Calculated properties

- monoclinic HfO₂, vacancy-Sc pair (V(O)–Sc(Hf)), on the O site with 4 Hf neighbours at a mean 2.20 Å, net spin 0 μB at charge -1 and 1 μB at charge -2: DD-r2SCAN (remark: the pair isn't bound at some charges) mass-weighted atomic displacement between the relaxed -1 and -2 charge states 2.19 amu^½ Å, ΔR_max between charge states -1 and -2 0.09 Å
- reaction Al(CH3)* → Al* + CH3* on Al-terminated D023-ZrAl3(110): rev-vdW-DF2 (remark: this method puts whole depositions too far uphill) surface reaction energy ΔE, each adsorbate in its own cell 0.13 eV
- hydroxylated α-Al₂O₃(0001) (15.3 bridging OH/nm²), band of the O-H stretch of weakly hydrogen-bonded OH bonded to two Al (2 modes per cell) at the reacting site before the step O-H* + O-HfCl3* → (O)2HfCl2* + HCl (earlier: HfCl4 binds at O-H and loses Cl as HCl), 1.4 nm² cell: PBEsol (remark: not checked against measurements) surface-normal component of the infrared intensity per cell 220 km/mol
- amorphous phase of In-Ga-Zn-O with 1:1:4 cation stoichiometry, mean spectrum of 8 random O atoms, defect-free, quenched sample 5, 1 eV broadening, energy scale calibrated to ZnO's measured peak: LAK with a full core hole on r2SCAN geometries (remark: not checked against measurements; a learned potential made the glass) oxygen K-shell absorption cross-section σ at the spectrum's only peak 0.92 Mb
- α-quartz SiO₂, N-Ga pair (N(O)–Ga(Si)), in its lowest form at each charge: r2SCAN (remark: the supercell may bias an open shell's anisotropy; not checked against measurements) algebraically smallest eigenvalue of Pij, the elastic dipole tensor, in the 0 charge state (positive if the crystal expands) 0.0 eV, median of the three elastic dipole tensor eigenvalues for the defect with charge 0 (positive when the crystal tends to expand) 2.5 eV, largest principal value of the elastic dipole tensor in charge state 0 (positive for lattice expansion) 6.8 eV
- an extra P atom in amorphous Ta40W35Si25, relaxed from the largest voids, mean over sites: r2SCAN (remark: a learned potential made the glass) Bader charge of P at rest -1.34 e, P Bader volume at the local minimum 16.5 Å3, local magnetic moment of P in the relaxed position 0 μB, distance from P to its nearest neighbor at rest 2.40 Å
- pristine copper (111) substrate, O atom (bonded to C and Si; one of 2 alike) of intact adsorbed Si(OMe)4, coverage 1.14 per nm²: PBEsol ΔSCF on r2SCAN+rVV10 geometries (remark: not checked against measurements; the hole is probably overscreened in this small cell) core-level O 1s binding-energy shift (relative to O bonded to C and Si in gaseous Si(OMe)4, after adding the adsorbate-free surface's work function) -0.08 eV
- a-InGaO (In:Ga = 1:1), O atom (neighbours Ga at 1.86 Å (which has 4 O), Ga at 1.93 Å (4 O), In at 2.15 Å (5 O); 2.95 Å from the defect) at an O vacancy with one H 3.2 Å away (charge 0; as H on metal; the missing O was bonded to 1 In and 2 Ga; the metals nearest to the vacant site are In at 1.6 Å, Ga at 2.0 Å, Ga at 2.7 Å, Ga at 3.5 Å and In at 3.7 Å): LAK on r2SCAN geometries (remark: not checked against measurements; a learned potential made the glass; this form is never the stable one in HSE06) Fermi contact coupling A_iso of ¹⁷O -47.6 MHz, principal value of A(¹⁷O) with the smallest magnitude -36.6 MHz, ¹⁷O hyperfine principal value (intermediate in magnitude) -36.7 MHz, ¹⁷O hyperfine tensor eigenvalue of greatest magnitude -69.5 MHz
- ordered Mg₀.₁₂₅Zn₀.₈₇₅Se (F4̄3m, no. 216), W at an interstitial site, an ordered alloy: HSE06 d_min(W–Se), q = +3 2.69 Å, d_min(W–Zn), q = +2 2.61 Å, d_min(W–Zn), q = +1 2.59 Å, d_min(W–Zn), q = 0 2.58 Å
- aqueous oxidation of the Si-H bond of Si(CH3)3-H (a cluster model of hydrogen-rich SiC or SiCO) by H2O2, 3 further explicit waters, etchant at 1 mol/L, one-step oxidation: ωB97M-V/SMD//B3LYP-D4 (remark: this method missed its lab check; the change with temperature is unreliable; B3LYP-D4 and ωB97M-V disagree, so the saddle may be misplaced; probably too high, as this functional overestimates saddles with a long O-O bond) Gibbs free energy of activation ΔG‡ at 80 °C for the greatest climb from the reactants or any previously reached minimum 174.1 kJ mol⁻¹, log₁₀(k_TST/s⁻¹) per bond (80 °C, [etchant] = 1 M) -12.9
- surface reaction in which Ru(dmbd)(CO)₃* on Ru(0001) sheds its 2,3-dimethylbutadiene ligand onto the surface, giving Ru(CO)₃* + dmbd*, dmbd: 2,3-dimethylbutadiene: harmonic transition-state theory on r2SCAN+rVV10//rev-vdW-DF2 (remark: the same calculation in rev-vdW-DF2 missed its lab check on barriers; a ligand is bound by another atom than usual; the path may rise further; only an estimate, as no saddle converged) log₁₀(k_−1/s⁻¹), reverse step, per site with θ = 1 for each reacting adsorbate, T = 300 °C -4.5
- O-covered InP(110) at a coverage of 8.2 O atoms/nm², starting from the clean surface, 1.47 nm² cell: HSE06//r2SCAN+rVV10 (remark: a rebuilt layer, which a real surface needn't reach; r2SCAN+rVV10 missed its lab check on level shifts) change in the vacuum level from the unmodified surface, with potentials aligned deep in the slab 0.19 eV
- a-InGaO (In:Ga = 2:1), Ga atom (bonded to 5 O at 1.92 to 2.13 Å), defect-free, quenched sample 7: r2SCAN (remark: such values missed their lab check; a learned potential made the glass) NQCC C_Q for Ga-71 21.8 MHz, asymmetry ηQ of the quadrupole coupling tensor 0.39
- Co(CO)₄ on the Si-terminated (111) surface of CoSi₂ precovered with 8.1 Cl/nm², 1.12 nm² cell: rev-vdW-DF2 (remark: the surface itself rearranges) net Bader charge of the adsorbate 0.01 e, work function change upon adsorption, ΔΦ 0.11 eV, highest harmonic vibrational frequency of the adsorbate 2055 cm^-1
- an extra Sn atom in amorphous Ru80P20, relaxed from the largest voids, mean over sites: r2SCAN (remark: a learned potential made the glass) Bader charge of Sn at rest 0.68 e, Sn Bader volume at the local minimum 15.2 Å3, local magnetic moment of Sn in the relaxed position 0 μB, distance from Sn to its nearest neighbor at rest 2.60 Å
- isolated slab with 6 metal-atom layers built from bulk ferroelectric Pca21 HfO₂ in the (010) orientation, polar axis c, 2×1 cell, bare, doped with 1 Si for Hf per 53 Å² cell, dopants in the outermost cation layer at the face with the higher vacuum level before doping: r2SCAN+rVV10 (remark: not checked against measurements) dissolution energy of SiO2 (α-cristobalite) with formation of monoclinic HfO₂ -0.365 eV per Si, doping-induced shift in the vacuum-level offset (high-E_vac side minus low-E_vac side, as assigned before doping) -0.17 eV
- HfF4(100) with one added HfF4 unit, reaction HfH3* + F* + H2(g) → HfH4* + HF(g) at the added Hf atom (originally bonded to 6 F), 1.52 nm² cell: RPBE//r2SCAN+rVV10 (remark: not checked against measurements) ligand uptake energy (negative = exothermic) 0.41 eV
- Ni(EtCp)2 adsorbed on Al/Ni-terminated NiAl(110) precovered with 4.9 C2H5 per nm², 1.64 nm² cell: optB88-vdW//rev-vdW-DF2 (remark: the same calculation in rev-vdW-DF2 missed its lab check on clean surfaces) Ead (negative = bound) -1.19 eV, adsorption energy difference from the bare surface (positive if weaker) -0.05 eV
- beta-Si₃N₄ (0001) (clean surface), Cl atom (bonded to Ta, and to Si of the surface; Cl-Ta 2.85 Å, Cl-surface Si 2.08 Å) of intact adsorbed TaCl5, coverage 0.67 per nm²: HSE06 ΔSCF on r2SCAN+rVV10 geometries (remark: not checked against measurements; the surface is metastable, as it has a lower form; partly dissociated, with a bond stretched by over 18%) Cl 2p3/2 core-level shift vs. the mean of the 5 Cl atoms bonded to Ta in gas-phase TaCl₅ -0.08 eV
- hydroxylated wz-ZnO(0001) (5.6 μ-OH nm⁻²), surface O atom (bonded to Zn, and to Si of the adsorbate; accepting an H bond from O; 0.6 Å above the adsorbate-free surface's top heavy atom) beside reacted SiH2I2 (split into SiH2 (on O) and 2 × I (on Zn)), coverage 0.92 per nm²: r2SCAN ΔSCF on r2SCAN+rVV10 geometries (remark: its lab check passed, but had no case like this; the slab has an unscreened polarization field; other products may be lower) relaxation contribution to the O 1s chemical shift with respect to the substrate peak 0.91 eV
- a Si dangling bond (backed by two Si and one O) with added OH near the interface of Al2O3 on Si(001), 0.6 Å into the Si from interface 1, the upper (001) face of Si against Al2O3: r2SCAN (remark: one site in one model; the site was built around H, so may be tight; a lower structure may be missing; not checked against measurements) EB vs. free OH radical, positive if bound, constant charge 0 5.00 eV, energy released on binding a free OH radical, EF at the VBM of Si 4.67 eV, binding energy (positive if bound) relative to a free OH radical, Fermi level at mid-gap of Si 5.00 eV, E_bind (gas-phase OH radical reference, >0 = bound), EF = E_CBM of Si 4.91 eV
- clean Ge(100)-p(2×2) with buckled dimers, surface Ge atom (bonded to 3 Ge, and to Al of the adsorbate; 0.2 Å below the adsorbate-free surface's top heavy atom) beside intact adsorbed AlEt3, coverage 0.78 per nm²: HSE06 ΔSCF on r2SCAN+rVV10 geometries (remark: its lab check passed, but had no case like this; a 3p hole stands in for the 3d one; at best metastable, as a reacted form is lower) binding energy Eb of the germanium 3d5/2 level with respect to the vacuum level of the surface without adsorbates (calibrated to one measured line) 33.46 eV, ΔEB(Ge 3d5/2) relative to the substrate line -0.36 eV
- one adsorbed Pt atom on an Nb(110) substrate: transition-state theory on r2SCAN+rVV10 (remark: this method missed its lab check on barriers) hopping rate per path in the easiest direction at 25 °C 390 s⁻¹, hopping rate per path in the easiest direction at 100 °C 30000 s⁻¹, hopping rate per path in the easiest direction at 250 °C 4.4e+06 s⁻¹, hopping rate per path in the easiest direction at 400 °C 7e+07 s⁻¹
- ZnF₂(110), reaction Zn(tfac)* + F* + Htfac(g) → Zn(tfac)2* + HF(g) (tfac = trifluoroacetylacetonate) at a top Zn atom (originally bonded to 5 F), 1.65 nm² cell: r2SCAN+rVV10 (remark: not checked against measurements; a state may be metastable) ligand uptake energy (negative = exothermic) 0.18 eV
- the reaction Mo(CH3)Cl4* + H* → MoCl4* + CH4* on Mo(111): optB88-vdW//rev-vdW-DF2 (remark: this method puts whole depositions too far uphill) surface reaction energy ΔE, each adsorbate in its own cell 0.30 eV
- a shorted capacitor of polar (Pca21) Hf0.5Zr0.5O2 (111) between Ir(111) electrodes, 6 cation planes thick, ordered alloy, fcc Ir strained to fit the film, abrupt single-domain model, polarization counted from cubic fluorite, with 1/2 O removed and 1/2 N added for each outermost cation at its top interface, polarized toward the top interface: RPBE on r2SCAN+rVV10 geometries (remark: the same calculation in HSE06 missed its lab check) φBn at the interface where P points from the electrode into the film 1.86 eV, EC − EF at the interface that the polarisation points towards 1.55 eV, Φp (P pointing away from the interface) 2.26 eV, hole injection barrier at the electrode to which the polarization points 2.57 eV
- 4H-SiC (P6₃mc, no. 186), Sc-As pair (Sc(Si)–As(Si)), 4H polytype, charge +1, spin 1/2, on the hexagonal site of Si and the quasi-cubic site of Si, about Cs symmetry, nucleus: Si with 4 C at 1.86 to 1.88 Å, 1.86 Å from the atom with the most spin, mean of 2 alike: HSE06 Voronoi spin population of the atom 0.001 electrons, atomic s spin population ρs (PAW sphere) -0.003 electrons, integrated p spin density inside the atomic PAW sphere -0.007 electrons, d-projected spin magnetization within the atom's PAW sphere 0.009 electrons
- TiSi (Pnma), dissolved Os, rich limits set by the pure elements or spontaneous vacancies, ignoring other compounds: PBEsol on r2SCAN geometries (remark: not checked against measurements) activation energy for interstitial diffusion at equilibrium under Ti-rich conditions, referenced to the most stable site 5.34 eV, activation energy for interstitial diffusion at equilibrium under Si-rich conditions, referenced to the most stable site 5.26 eV
- Ti₂CN (I4₁/amd, no. 141), migration of the Ni(Ti)–V(Ti) pair, an ordered alloy: HSE06 on r2SCAN geometries (remark: not checked against measurements; a hybrid on so coarse a k-mesh is unreliable in a metal; activation energies built on it missed their lab check) diffusion barrier along [010] 3.75 eV
- a-InZnO (In:Zn = 5:1), In atom (bonded to 5 O; to 6 O without the defect; 2.44 Å from the defect) at an O vacancy holding one H (charge +1; as H on metal; the missing O was bonded to 3 In; nearest metals In at 2.1 Å, In at 2.3 Å, In at 2.4 Å, Zn at 3.1 Å and In at 3.8 Å): r2SCAN (remark: such values missed their lab check, which had only other elements; a learned potential made the glass; the sign means little, as η is near 1) ¹¹⁵In C_Q -226 MHz, asymmetry ηQ of the quadrupole coupling tensor 0.96
- pristine (111) facet of Al, ordered monolayer of the carboxylic acid C7HF5O2 (R-COOH → RCOO* + ½ H2, R = pentafluorophenyl), 2.9 molecules per nm², 1 per cell: rev-vdW-DF2 (remark: this kind of calculation missed its lab check; such changes were mostly too negative; a thicker slab binds a little more weakly) work function shift relative to the uncoated surface 0.04 eV
- GaN in the flat-layer P6_3/mmc-type hexagonal structure (planarity imposed), with Mg on 16.7% and Ti on 16.7% of cation sites, clamped to the wurtzite phase's (0001) plane at +2% biaxial strain, one quasi-random Ga32Mg8Ti8N48 cell: r2SCAN+rVV10 average Bader charge of Ga 1.70 e, average Bader charge of Mg 1.71 e, average Bader charge of Ti 2.05 e, average Bader charge of N -1.76 e